Compound & System & Method & Remark & Result \\
\hline
a-Si$_{3}$N$_{4}$ surface bearing 4.3 NH$_{2}$ groups and 4.3 NH groups per nm² & reaction N-H* + Hf(NMe2)4 → N-Hf(NMe2)3* + HNMe2 (Hf(NMe2)4 = tetrakis(dimethylamido)hafnium) at a full inhibitor layer of pivalic acid (bound by tBuCOOH + NH2* → C5H9O2* + NH3; 3.4 per nm²), simulation cell cross-section 1.16 nm² & HSE06-D3(BJ)//r²SCAN+rVV10 & not checked against measurements; from a constrained structure, not a true saddle; its edge-sharing tetrahedra may be unusually reactive; one patch of a glass that a learned potential made; the slab has a lower form & TS energy relative to separated reactants 8.88 eV; activation barrier from the adsorbed state 9.55 eV; ΔE$_{TS}$ = E$_{TS}$(with inhibitor) − E$_{TS}$(without inhibitor), best site on each surface 9.81 eV \\
clean tungsten (110) surface & reaction Hf(NMe2)4 → Hf(NMe2)3* + NMe2* (Hf(NMe2)4 = tetrakis(dimethylamido)hafnium) at a full inhibitor layer of acetic acid (bound by AcOH → C2H3O2* + ½ H2; 7.4 per nm²), simulation cell cross-section 1.48 nm² & r²SCAN+rVV10 & not checked against measurements; from a constrained structure, not a true saddle; the inhibitors move aside, over an unknown barrier & TS energy relative to separated reactants 5.64 eV; activation barrier from the adsorbed state 6.25 eV; ΔE$_{TS}$ = E$_{TS}$(with inhibitor) − E$_{TS}$(without inhibitor), best site on each surface 9.23 eV \\
a-SiO$_{2}$ slab with 4.1 surface OH per nm² & reaction O-[C3H9Si]* + MoCp2H2 → O-MoH(C5H5)2* + [C3H9Si]H (MoCp2H2 = bis(cyclopentadienyl)dihydridomolybdenum) at a full inhibitor layer of (dimethylamino)trimethylsilane (bound by SiMe3(NMe2) + H* → SiC3H9* + C2H7N; 2.8 per nm²), simulation cell cross-section 1.45 nm² & ωB97M-V//r²SCAN+rVV10 & not checked against measurements; a spectator ligand has slipped on or left its metal; one patch of a glass that a learned potential made; the slab has a lower form & TS energy relative to separated reactants 3.05 eV; activation barrier from the adsorbed state 3.76 eV \\
Al$_{2}$O$_{3}$ with an amorphous structure & reaction Al-O + H2S → Al-SH + H-O of one molecule with one Al-O bond, lowest located in a site search for this bond type & PBE0-D3(BJ) on r²SCAN+rVV10 geometries & barely checked against measurements; a learned potential made the glass; probably about 0.2 eV too low, to judge by coupled cluster on molecules; the search is unsure in glasses with a metal; the molecule may have easier ways to react; the attacked bond doesn't fully break; a higher saddle may lie on the way & reaction barrier measured from the free molecule and the empty glass 0.56 eV \\
bare Ru(0001) & reaction HfCp2Cl2 → C10H9Cl2Hf* + H* (by C-H scission; HfCp2Cl2 = dichlorobis(cyclopentadienyl)hafnium) at a full inhibitor layer of butanethiol (bound by BuSH → C4H9S* + ½ H2; 5.7 per nm²), 1.57 nm² cell & optB88-vdW//r²SCAN+rVV10 & not checked against measurements; a surface atom is drawn up, over an unknown barrier; from a constrained structure, not a true saddle; the inhibitors move aside, over an unknown barrier & TS energy relative to separated reactants 6.12 eV; activation barrier from the adsorbed state 6.84 eV; ΔE$_{TS}$ = E$_{TS}$(with inhibitor) − E$_{TS}$(without inhibitor), best site on each surface 7.50 eV \\
HfO$_{2}$ with an amorphous structure & reaction Hf-O + H2O → Hf-OH + H-O of one molecule with one Hf-O bond, for one 2.08 Å Hf–O bond chosen for its low-energy transition state, attacked Hf coordinated by 6 O, leaving O by 3 Hf, Hf–O–Hf angles 106° and 147° to that bond & rev-vdW-DF2 on r²SCAN+rVV10 geometries & barely checked against measurements; a learned potential made the glass; other bonds change too; probably about 0.2 eV too low, to judge by coupled cluster on molecules; the search is unsure in glasses with a metal; the attacked bond doesn't fully break & reaction barrier measured from the free molecule and the empty glass -0.50 eV; activation barrier ΔE‡ referenced to the molecule's most stable precursor state at the bond 0.59 eV \\